[r²SCAN] Al3InO6(112) surface [Pna2_1]: surface energy = 1.54 J/m2
[HSE06] LaO3Rh [Pnma], elements: metals: energy of the cheapest swap of two unlike atoms = 4.54 eV
[HSE06] AsKPtS2 [P2_1]: calculated least direct gap = 2.69 eV
[r2SCAN+rVV10] Co8CsNd8Si8 [Cmmm] (remark: 4f moments left out): net magnetic moment = 0.00 μB/atom
[r2SCAN+rVV10] B2Ir9La4 [P-3m1]: volume = 16.9 Å³/atom
[r²SCAN] OV3 [C2/m]: volume = 11.2 Å³/atom
[r²SCAN] CeMgN6Zr3 [R3m]: volume = 14.3 Å³/atom
[r²SCAN] O4PaY [I4_1/amd]: shear modulus = 88 GPa, Young's modulus = 232 GPa